Simulation summary

## MgO:Be (rock salt, 2 Be_Mg in 16 f.u.), one quasi-random cell, (001) film clamped to the lattice of TiN, space group P1, pseudocubic axes a ≤ b
PBEsol on r2SCAN+rVV10 geometries results
remark: this method missed its lab check
electronic dielectric constant along a: 3.20
ion-clamped dielectric constant along b: 3.22
optical dielectric constant along the c axis: 3.16

## C atom in an interstitial site of the asymmetric 64° (8 -9 1 12)/(3 2 -5 -18) GB in hcp Ru, position 89 in the MLIP stability order of 106 sites (most stable = 1), coverage of 0.8 solute atoms per nm²
DFT-r2SCAN results
remark: not checked against measurements
segregation energy vs. lowest-energy bulk site in Ru (E_seg < 0: bound): 0.34 eV

## a-Si:H with 10 at.% H (H12Si108 model), one H2 molecule, static structure, most stable location in one simulation box, center-to-nearest-atom distance in undisturbed glass: 2.29 Å, shortest H···H contact: 2.27 Å
r2SCAN+rVV10 results
remark: a learned potential made the glass
harmonic vibrational frequency of the guest's highest mode with the glass atoms frozen: 4350 cm^-1
ω_harm of the guest (2nd highest mode, fixed host): 380 cm^-1
guest harm. vib. freq. (3rd highest, glass fixed): 230 cm^-1
4th highest harmonic frequency of the guest (host atoms fixed): 190 cm^-1

## an isolated pair of neutral Mg and As atoms, lowest electronic state found
scalar-relativistic r2SCAN results
energy of the highest occupied orbital at an internuclear distance of 1.8 Å: -4.82 eV
energy of the highest occupied orbital at an internuclear distance of 2 Å: -4.48 eV
energy of the highest occupied orbital at an internuclear distance of 2.2 Å: -4.24 eV
energy of the highest occupied orbital at an internuclear distance of 2.4 Å: -4.23 eV

## amorphous Ga-Zn oxide (Ga:Zn = 1:5), O atom (bonded to 4 Zn; 3.08 Å from the defect) at interstitial H (charge +1; as a hydroxyl; nearest metals Zn at 2.4 Å, Zn at 2.5 Å, Zn at 2.5 Å, Zn at 2.6 Å and Zn at 2.6 Å)
DFT-r2SCAN results
remark: not checked against measurements; a learned potential made the glass; without the cell's charged background, about 0.2 eV higher per unit of positive charge; with the core hole its sign may differ
initial-state ΔBE(O 1s) vs. the O mean in the defect-free film: 0.15 eV
initial-state ΔBE(O 1s) vs. the same atom without the defect: 0.09 eV

## the aqueous cleavage of the Ge-O bond of GeH3-OH by F⁻, 3 further explicit waters, etchant at 1 mol/L, associative path
ωB97M-V/C-PCM//B3LYP-D4 results
remark: this method missed its lab check; rough, as its top isn't a saddle
maximum Gibbs energy rise from the reactants or any minimum to a later transition state at 25 °C: 87.4 kJ mol⁻¹
log10 k (Eyring, per bond, k in s⁻¹, 25 °C, 1 M etchant): -2.5

## ligand-exchange equilibrium [GeF2(OH)3]⁻ + HF ⇌ [GeF3(OH)2]⁻ + H2O in water
r2SCAN-D4/SMD//B3LYP-D4 with no outer waters results
remark: not checked against measurements, and ωB97M-V/SMD's mean absolute error on binding constants is 8.1 log units
log Keq at 25 °C: 6.0

## AlN (aluminum nitride), potassium at an interstitial site (K(i)), each chemical potential set to the energy per atom of the pure element
r2SCAN with HSE06 band edges results
remark: a lower state may be missing; not checked against measurements
energy of defect formation with the Fermi level at the gap centre: 9.03 eV
preferred defect charge q with the electron chemical potential at mid-gap: 1 e

## zinc-blende GaAs [F-43m], vacancy of As, charge 0, spin 1/2, about Cs symmetry, nucleus: Ga with 4 As at 2.45 to 2.46 Å, 4.13 Å from the atom with the most spin
DD-PBE0 on HSE06 geometries results
remark: this charge is never the stable one; the isotropic part lacks core polarization
isotropic hf interaction constant a of ⁶⁹Ga: 119 MHz
b(⁶⁹Ga) (axial hf term, A∥ = a + 2b): 5.06 MHz

## subsurface interstitial S under the Al/Ni-terminated NiAl(110) surface, 1.4 S atoms/nm², most stable site 2.15 to 4.3 Å deep
rev-vdW-DF2 results
remark: this method missed its lab check on pure metals; a whole plane shifted sideways, so it may depend on the slab's size; metastable, as a structure with a displaced host atom lies lower
S incorporation energy referenced to gaseous H2S minus H2 (negative means exothermic): 2.89 eV
E − E(S on surface): 4.60 eV

## a-In–Ga–Zn–O with cation ratio In:Ga:Zn = 2:1:2, O atom (bonded to 2 In, 1 Ga and 1 Zn; 2.62 Å from the defect) at interstitial H (charge -1; as H on metal; nearest metals Zn at 1.6 Å, Ga at 1.8 Å, In at 3.0 Å, Zn at 3.5 Å and In at 3.5 Å)
LAK on r2SCAN geometries results
remark: such values missed their lab check; a learned potential made the glass; usually not the lowest form at this charge; includes a lasting rearrangement of the glass
electric quadrupole coupling constant C_Q of the O-17 nucleus: 2.19 MHz

## P42/nmc tetragonal HfO2, Fe on 6.25% of cation sites, compensating O vacancies on 1.56% of O sites, no applied stress, one SQS realization with cell contents Hf30Fe2O63
DFT-HSE06 results
remark: not checked against measurements; the tetragonal cell is distorted, and is tetragonal only on average
shortest pseudocubic lattice parameter: 5.069 Å
intermediate pseudocubic lattice parameter: 5.085 Å
longest edge of the pseudocubic cell: 5.183 Å

## a-In–Ga–Zn–O with cation ratio In:Ga:Zn = 1:1:4, O atom (bonded to 1 In, 1 Ga and 1 Zn; 3.23 Å from the defect) at an O vacancy holding one H (charge +1; as H on metal; the missing O was bonded to 2 Ga and 1 Zn; nearest metals Zn at 1.9 Å, Ga at 1.9 Å, Ga at 1.9 Å, Ga at 3.2 Å and Ga at 3.4 Å)
DFT-r2SCAN results
remark: not checked against measurements; a learned potential made the glass; without the cell's charged background, about 0.2 eV higher per unit of positive charge; with the core hole its sign may differ
initial-state ΔBE(O 1s) vs. the O mean in the defect-free film: -0.25 eV
initial-state ΔBE(O 1s) vs. the same atom without the defect: 0.05 eV

## gas-phase reaction AlH3(SMe2) → AlH3 + Me2S
a collision-limit estimate on CCSD(T)//PBE0-D3(BJ) results
remark: not checked against measurements
log10 of an upper bound on the high-pressure rate constant in s⁻¹ at 200 °C: 7.3
log10 of an upper bound on the high-pressure rate constant in s⁻¹ at 300 °C: 8.9
log10 of an upper bound on the high-pressure rate constant in s⁻¹ at 400 °C: 10.0

## Si(100) (2×1) reconstructed surface with every dimer atom capped by one H, reaction Si-H* + Si2Cl6 → Si-Cl* + SiH(SiCl3)Cl2, simulation cell cross-section 1.18 nm²
rev-vdW-DF2//r2SCAN+rVV10 results
remark: r2SCAN+rVV10 missed its lab check on barriers
ETS − EIS, with the adsorbed state as initial state (IS): 1.35 eV
ETS − E(separated reactants): 0.89 eV

## α-cristobalite SiO2(101) with 4.9 Si-CH3 per nm², C atom (in C2H6N; bonded to 3 H and N; 4.6 Å above the adsorbate-free surface's top heavy atom; one of 2 alike) of reacted Sn(NMe2)4 (split into C7H21N3Sn (with CH3 from the slab, with no bond to the surface) and C2H6N (on Si)), coverage 0.61 per nm²
PBEsol ΔSCF on r2SCAN+rVV10 geometries results
remark: its lab check passed, but had no case like this; other products may be lower
C 1s binding energy (referenced to the vacuum level of the adsorbate-free surface, calibrated to one measured line): 290.89 eV

## a-In-Ga-O (cation ratio In:Ga = 1:1), O atom (bonded to 2 In and 1 Ga; to 2 In and 2 Ga without the defect; 2.44 Å from the defect) at interstitial H (charge -1; as H on metal; nearest metals Ga at 1.5 Å, In at 1.9 Å, In at 3.1 Å, Ga at 3.2 Å and Ga at 3.2 Å)
HSE06 on r2SCAN geometries results
remark: such values missed their lab check; a learned potential made the glass; usually not the lowest form at this charge
electric quadrupole coupling constant C_Q of the O-17 nucleus: 5.52 MHz

## 4H-SiC (000-1) surface with the remaining sites H-covered, reaction PH2* → PH* + H* (decomposition of an adsorbed fragment; the group's H moves to a surface C atom that is two bonds from its site) at two neighbouring top atoms (C-PH2 and bare C), periodic surface cell, 0.98 nm²
RPBE//r2SCAN+rVV10 results
remark: not checked against measurements
reaction energy (negative = exothermic): -0.94 eV

## one Ar atom on free-standing monolayer 1H-WS2 with two S vacancies, one in each face and as close as they can be, at the transition state for permeation
r2SCAN+rVV10 results
remark: bonds of the sheet break open; new bonds form within the sheet; an electronic state is unsure
highest harmonic vibrational frequency of the guest (sheet fixed): 312 cm^-1
harmonic frequency of the adsorbate's 2nd highest mode (frozen substrate): 240 cm^-1

## W [Im-3m], randomly placed interstitial C atoms, 6.0 per 100 lattice sites
DFT-PBEsol results
typical dNN(C–C): 4.02 Å
typical separation of C from its nearest W neighbour: 1.96 Å
typical dNN(W–W): 2.67 Å

## 2H-WSe2, copper at an interstitial site (Cu(i))
r2SCAN+rVV10 results
remark: a lower state may be missing; the spin is unsure
no. of unpaired electrons for defect charge +1: 0.0
no. of unpaired electrons for defect charge 0: 1
local magnetic moment on the Cu atom in charge state 0, within its PAW sphere: 0.07 μ_B

## a-In–Ga–Zn–O with cation ratio In:Ga:Zn = 2:2:1, O atom (of a hydroxyl; neighbours Ga at 1.82 Å (which has 4 O), In at 2.13 Å (6 O); H at 1.010 Å; 1.01 Å from the defect) at interstitial H (charge +1; as a hydroxyl; nearest metals Ga at 2.3 Å, Ga at 2.3 Å, Zn at 2.4 Å, Zn at 2.5 Å and In at 2.6 Å), convolved with a 1 eV broadening function, energies calibrated on the observed peak of ZnO
r2SCAN with half a core hole results
remark: not checked against measurements; a learned potential made the glass; includes a lasting rearrangement of the glass
O K-edge absorption cross section at the 1st of 3 peaks: 0.79 Mb
σ_abs at O K-edge peak 2 of 3: 1.33 Mb
O K-edge XANES intensity at the top of peak 3 of 3 (as a cross section): 0.68 Mb

## 180° domain boundary on (10-10) in wurtzite ZnS, zigzag-oriented inversion boundary, IDB* structure
HSE06 on r2SCAN+rVV10 geometries results
remark: not checked against measurements
domain-wall energy: 137.3 mJ/m²
energy barrier for domain-wall motion by one step, per unit area: 234.4 mJ/m²

## NiSi [Pnma], free-standing 0.84 nm thick (001) film, 12 atomic layers, both faces Si-terminated and cut 0.59 Å above the next Ni layer
PBEsol on rescaled r2SCAN geometries results
remark: this method missed its lab check on elements' work functions
workfunction ϕ: 4.50 eV

## single Li atom on free-standing ML 1H-WSe2 with a pair of nearest-neighbour vacant Se columns, adsorption geometry, 77-atom sheet under periodic boundary conditions
HSE06+rVV10 on r2SCAN+rVV10 geometries results
energy of the highest occupied state referenced to the atom-side vacuum level: -4.99 eV
LUMO level, with the atom-side vacuum level as zero: -4.08 eV

## gas-phase protolysis Cu(Me-amd) + HCOOH → Cu(HCOO) + HMe-amd, HMe-amd: N,N'-dimethylacetamidine, Me-amd: N,N'-dimethylacetamidinate
CCSD(T)//ωB97X-D3(BJ) results
remark: the same calculation in ωB97M-V missed its lab check on transition metals' reaction enthalpies
enthalpy change of the reaction at 298 K: -24.4 kJ mol⁻¹

## sinoite (Si2N2O), boron substitutional on silicon (B(Si)), energetically preferred configuration in each charge state
DD-r2SCAN results
remark: the supercell may bias an open shell's anisotropy; not checked against measurements
change in formation energy per unit tensile biaxial strain in the (001) plane for charge state +1 with the Fermi level at the valence band maximum: 205 meV/%
strain derivative of the defect formation energy under uniaxial tension along [100], charge state +1, Fermi level at the VBM: 98 meV/%

## bare TiN(100), acetylacetone (enol) adsorbed, 1.16 nm² cell
r2SCAN+rVV10 results
remark: not checked against measurements
E_ads of the molecule (negative = bound): -2.19 eV

## the gas-phase reaction InH2Ph → InH + C6H6
transition-state theory on ωB97M-V//PBE0-D3(BJ) results
remark: not checked against measurements
log10 of the high-pressure-limit unimolecular rate constant k∞ in s⁻¹ at 200 °C: -13.2
log10 of the high-pressure-limit unimolecular rate constant k∞ in s⁻¹ at 300 °C: -8.6
log10 of the high-pressure-limit unimolecular rate constant k∞ in s⁻¹ at 400 °C: -5.3

## vitreous Sc2O3, reaction Sc-O + H2O → Sc-OH + H-O of one molecule with one Sc-O bond, one typical reaction site, bond length 2.14 Å, first shell of the attacked Sc: 6 O, of the leaving O: 4 Sc at 97°, 98° and 118° to the bond
r2SCAN+rVV10 results
remark: not checked against measurements; a learned potential made the glass; other bonds change too; the search is unsure in glasses with a metal
relative energy ΔE of the reactant complex (free gas + empty glass = 0): 1.39 eV

## InGaZnO4 (indium gallium zinc oxide) [P2/m], rhenium substitutional on gallium (Re(Ga)), Ga and Zn ordered in rows, charge +3, spin 1/2, about Cs symmetry, nucleus: In with 6 O at 2.11 to 2.36 Å, 3.72 Å from the atom with the most spin, mean of 2 alike
DFT-HSE06 results
remark: the isotropic part lacks core polarization
smallest-magnitude principal value of the ¹¹⁵In hyperfine tensor: 9.94 MHz
principal ¹¹⁵In hyperfine coupling constant of intermediate magnitude: 10.2 MHz
A(¹¹⁵In) principal value (largest in magnitude): 13.7 MHz

## a-In-Ga-O (cation ratio In:Ga = 1:2), O atom (bonded to 2 In and 1 Ga; 3.87 Å from the defect) at an O vacancy holding one H (charge -1; as H on metal; the missing O was bonded to 2 In and 2 Ga; nearest metals Ga at 1.9 Å, Ga at 2.4 Å, In at 2.5 Å, In at 2.6 Å and In at 2.7 Å)
HSE06 on r2SCAN geometries results
remark: such values missed their lab check; a learned potential made the glass; metals trap two of the electrons, and in HSE06 such forms are almost never as stable as charge +1
electric quadrupole coupling constant C_Q of the O-17 nucleus: 6.09 MHz